{"compound": "rhombohedral CSi", "space_group": "R-3m", "method": "PBE", "CBM effective mass [mₑ]": 0.29, "expt.": "CSi (α, wurtzite, P63mc): electron mass 0.6 m_e"}
{"compound": "TiV2NbO8", "space_group": "Pmmm", "system": "+1.6% uniaxial strain along [100]", "method": "SevenNet-l3i5 (machine-learned potential)", "mean atomic volume [Å^3/atom]": 11}
{"compound": "tetragonal F4PdSr", "space_group": "I4/mcm", "system": "using the BaPdF4 cell parameters", "method": "revPBE", "remark": "doubtful", "directionally averaged hole effective mass (harmonic mean) [mₑ]": 7.569}
{"compound": "Hf3ZrO8", "space_group": "Pmm2", "system": "-1.6% biaxial strain in the (001) plane", "method": "PBE", "mean atomic volume [Å^3/atom]": 11}
{"compound": "orthorhombic Co3Fe", "space_group": "Pmm2", "system": "(001) plane strained biaxially by -0.5%", "method": "rev-vdW-DF2", "mean atomic volume [Å^3/atom]": 11}
{"compound": "tetragonal AlAuNi6", "space_group": "P4/mmm", "method": "EAM (force field)", "lowest optical-branch frequency at the BZ center (negative for an imaginary mode) [cm-1]": 102.5}
{"compound": "LiSbSeTe", "system": "sheet", "method": "PBEsol", "ionization energy [eV]": 4.5}
{"compound": "Th2Sb2TeSe", "space_group": "P21/m", "system": "at 3 GPa", "method": "r2SCAN", "mean atomic volume [Å^3/atom]": 28}